Q: What does rVV10 give for Pt in Fm-3m?
A: The site-resolved spin magnetic moment of Pt is 0.00 μ_B.